Computed values

PBEsol predicts that the band of the Ge-H stretch of GeH bonded to three Si (one mode per cell) at the reacting site before the step Cl* + H* → HCl(g) (at two bonded surface atoms (Si-Cl and Ge-H)) on otherwise H-terminated Si(110) (1.3 nm² per periodic cell) (remark: not checked against measurements) has an IR intensity per cell with the field normal to the surface of 10 km/mol.
PBEsol gives AgPPd5 in P4/mmm (remark: not checked against measurements) an a-axis ρ₀λ figure of merit in the constant-mean-free-path approximation of 11.5 ×10⁻¹⁶ Ω m², a resistivity–mean free path product for transport along c, constant-λ approximation of 13.1 ×10⁻¹⁶ Ω m² and an orientation-averaged ρ₀λ figure of merit in the constant-mean-free-path approximation of 12.0 ×10⁻¹⁶ Ω m².
HISS predicts that V_O near the a-Al2O3/a-InGa3Zn2O8 interface (layer: amorphous Al2O3, distance from interface 2: 1.2 Å, bonded atoms: 3 Al, Fermi level: VBM of a-InGa3Zn2O8, reference: O2 molecules) (remark: one site in one model; a nearby site is lower; a lower state of another sort isn't counted; not converged with the cell's size; a lower structure may be missing; not checked against measurements) has an E^f (q = +2) of -3.09 eV.
ωB97M-V//ωB97X-D3(BJ) gives the gas-phase electron-impact dissociative ionization e + RuH(PF3) → RuH⁺ + PF3 + 2e (remark: not checked against measurements; a ground state's spin is unsure) a reaction threshold energy from thermochemistry at 0 K of 10.16 eV.
RPBE gives Hg2Sr in P6/mmm (remark: the lattice has imaginary phonons at 295 K in one or more functionals) a lattice constant a of 5.197 angstrom and a lattice parameter c of 4.086 angstrom. Experiment gives it a = 4.929, c = 3.869 Å (AlB2 type).
detailed balance with unit sticking on optB88-vdW//rev-vdW-DF2 gives AlF adsorbed on Rh(211) (remark: the same calculation in rev-vdW-DF2 missed its lab check on binding energies) a log10(k_des/s⁻¹) at 200 °C of -23.3, a log10(k_des/s⁻¹) at 300 °C of -16.5 and a log10(k_des/s⁻¹) at 400 °C of -11.8.
r²SCAN+rVV10 gives the reaction C3H9Si* + H2O → C3H10Si + OH* at a full inhibitor layer of (dimethylamino)trimethylsilane (bound by SiMe3(NMe2) → SiC3H9* + C2H6N*; 1.3 per nm²) on bare C54-TiSi2(001) (1.57 nm² cell) (remark: this method missed its lab check on layers' densities and losses; the slab has a lower form) a barrier height measured from the adsorbed state of 0.60 eV, a saddle-point energy relative to the isolated reactants of -0.10 eV, an energy of the adsorbed products relative to the separated reactants of -1.35 eV, a reaction energy from the separated reactants to the separated products of -0.69 eV and an energy cost of desorbing the volatile by-product of 0.66 eV.
rev-vdW-DF2 gives Rh(CH2CHCH2)2(ads) on RhAl(110) with Al/Rh termination a d(Rh_ads–Al_surf), shortest of 2.39 angstrom, a minimum Rh-Rh bond length between adsorbate and surface of 2.72 angstrom, a d(C_ads–Rh_surf), shortest of 2.20 angstrom, a r_max(Rh–C), adsorbate-internal bonds of 2.29 angstrom, a d_Rh–H of the adsorbed species of 1.80 angstrom and a d_C–H of the adsorbed species of 1.18 angstrom.
ωB97X-D3(BJ) predicts that the product-side complex on the gas-phase ligand-exchange pathway from ZnCl2 + AlH3 to ZnHCl + AlH2Cl (total electron spin 0) has an Al–Cl separation for the bond created by the reaction of 2.10 angstrom and a Mayer bond order (MBO) of the Al–Cl bond created during the reaction of 1.16.
r²SCAN+rVV10 gives polar orthorhombic ZrO2 (space group 29) with cation-site Er at 6.25% and compensating O vacancies on 1.56% of the O sublattice ((111) layer strained biaxially by 0%, random alloy modelled by a single Zr30Er2O63 SQS, no domain walls, long axis as 1 and polarization direction as 3, fluorite taken as the nonpolar reference) (remark: not checked against measurements) an effective piezoelectric coefficient d33,f of a clamped film along the film normal of -1.78 pm/V.
r2SCAN predicts that an O atom (bonded to 1 Ga and 3 Zn; 3.99 Å from the defect) at an O vacancy holding one H (charge +1; as H on metal; the missing O was bonded to 2 Ga and 2 Zn; nearest metals Ga at 1.8 Å, Zn at 2.1 Å, Ga at 2.4 Å, Zn at 2.6 Å and Ga at 3.4 Å) in amorphous oxide of Ga and Zn in the atomic ratio 2:1 (remark: not checked against measurements; a learned potential made the glass; without the cell's charged background, about 0.2 eV higher per unit of positive charge; with the core hole its sign may differ) has a ΔE_B(O 1s, initial state) with respect to the pristine-film O average of -0.35 eV and an initial-state O 1s core-level binding energy shift relative to the same atom in the defect-free structure of -0.07 eV.
transition-state theory on HSE06-D3(BJ)//r²SCAN+rVV10 gives the reaction PH2* + H* → PH* + H2(g) (elimination from an adsorbed fragment; the group's H leaves with the other site's H) at the two atoms of one dimer (Ge-PH2 and Ge-H) on otherwise H-passivated Si(001)-2×1 surface (in-plane supercell area 2.36 nm²) (remark: not checked against measurements; a spin crossing wasn't calculated) a log10 of k in 1/s for the activated step at a temperature of 400 °C of -2.0, a log10 of k in 1/s for the activated step at a temperature of 600 °C of 1.8, a log10 of k in 1/s for the activated step at a temperature of 800 °C of 4.1 and a log10 of k in 1/s for the activated step at a temperature of 1000 °C of 5.7.